monoclinic HfO2 (space group P21/c), Lu on Hf's site next to Sn on Hf's site, charge 0, spin 1/2, about C1 symmetry, nucleus: O with 3 Hf at 2.05 to 2.13 Å, 2.76 Å from the atom with the most spin; DD-PBE0 on HSE06 geometries (remark: the sign means little, as η is near 1); CQ(¹⁷O) -0.62 MHz